First-principles data

According to rVV10, an isolated sheet of rhombohedral HfS2 [No. 166] (number of layers: 1) has a calculated minimum direct band gap of 2.061 eV.

According to MS-PBEl, F substituting for O in a sheet of Pb2CdO2I2 (1 in 10) has a workfunction of 2.80 eV.

According to rSCAN, orthorhombic ZrSnS4 (110) [No. 74] (7.7 Å slab) has an E_vac − E_CBM of 5.34 eV.

According to WC, monoclinic Mg6SeSTe4 [No. 8] (remark: doubtful: it includes the strain energy of another functional's geometry) has an enthalpy of formation of -1.00 eV atom⁻¹.

According to r2SCAN, a neutral C interstitial in TiVCSi [Pmm2] (32-atom cell) has a maximum host-atom displacement Δr_max of 0.079 Å.

According to r2SCAN, substitutional K on the Rb site in cubic AlLiRb2H6 [Fm-3m] (1 out of 8) has a substitution energy E_sub of -0.11 eV.

At the HISS+SOC level, an isolated sheet of monoclinic Hf2Sn2PtSe10 [No. 8] (2 ML) shows a calculated minimum direct band gap of 1.823 eV.

At the r2SCAN level, a Nb(Re) center in double perovskite Ba2CoReO6 (1 out of 4) (remark: not the ground state) shows an a-axis lattice constant of 8.083 Å, a mean distance between the dopant and its 6 nearest neighbours of 2.001 Å and a relative change in volume per atom of 0.408 %.

At the r2SCAN level, tetragonal CoPt8 (100) [No. 139] (12.4 Å slab) shows a density of states within about 0.2 eV of the Fermi energy of 1.173 states/eV per atom, a spin polarization near the Fermi level of -20.81 % and a maximum local spin moment of 2.363 μ_B.

According to vdW-DF-cx, a Ni(Ge) center in Cu2Sb-type MnAlGe (dopant: Ni, 12.5%) has a density of states within about 0.4 eV of the Fermi energy of 0.456 states/eV per atom, a spin polarization near the Fermi level of -11.06 %, a total magnetization of the cell of 14.97 μ_B and a maximum local spin moment of 1.990 μ_B.

According to HSE06, a (100) thin film of NbPd (film thickness ~9 Å, plane indexed on the ordered lattice, Hf replacing the outermost Nb atoms) has a density of states within about 0.2 eV of the Fermi energy of 0.509 states/eV per atom.

At the HSE06 level, a F(O) center in trigonal BaPtBiO6 [No. 149] (1 out of 18) (remark: doubtful: the cells may differ in a second way, such as a distortion that only some of them made, so their differences needn't come from the stated change) shows a density of states within about 0.4 eV of the Fermi energy of 0.344 states/eV per atom.

According to HSE06, monoclinic Co2Pt3Ni4 [No. 12] has a magnetization M of 1.06 μ_B/atom.

At the HSE06 level, monoclinic In2AlSb3 (010) [No. 8] (8.6 Å slab) (remark: doubtful: it includes the strain energy of another functional's geometry) shows a surface formation energy of 0.40 J/m².

According to r2SCAN, cubic Ti4SnTe8 [No. 216] (remark: doubtful) has a lowest optical phonon frequency at Γ (imaginary shown as negative) of -441.4 cm-1.

At the BEEF-vdW level, a Pb(Ni) center in cubic NiSi2 [No. 225] (1 out of 16) shows a density of states within about 0.4 eV of the Fermi energy of 0.376 states/eV per atom.

According to PBEsol, a V(Al)[0] center (site 2 of 3) in orthorhombic Ti2Cu3Al3 [No. 47] (calculated in a cell of 32 atoms) has a density of states within about 0.4 eV of the Fermi energy of 0.739 states/eV per atom.

According to LDA, CdHg3SSe3 [Amm2] (remark: doubtful: it includes the strain energy of another functional's geometry) has a mixing energy relative to Cd4SSe3 and Hg4SSe3 in the Amm2 structure of -0.860 meV per atom.

According to r2SCAN-L, an I(Te) center in tetragonal Nb5Te4 [No. 87] (1 out of 12) (remark: doubtful: the average over energy may be far from the value at the Fermi level itself, and can even change the other way) has a density of states within about 0.4 eV of the Fermi energy of 0.471 states/eV per atom.

At the r2SCAN level, monoclinic TaNbN (001) [No. 11] (10.8 Å slab) shows a density of states within about 0.2 eV of the Fermi energy of 0.691 states/eV per atom.

According to MS-B86bl, rhombohedral Ca4Pt3 (10-11) [No. 166] (8.3 Å slab) has a density of states within about 0.2 eV of the Fermi energy of 0.526 states/eV per atom.

According to LDA, tetragonal TaVW4Mo2 [No. 115] has a density of states within about 0.4 eV of the Fermi energy of 0.466 states/eV per atom.

According to PBEsol, the (100) surface of AuAsTe [C2/m] (11.9 Å film) (remark: doubtful) has a density of states within about 0.2 eV of the Fermi energy of 0.416 states/eV per atom.

At the PBEsol level, Mn5Al [Cmmm] (remark: without LO-TO splitting) shows a highest optical phonon frequency at Γ of 389 cm-1.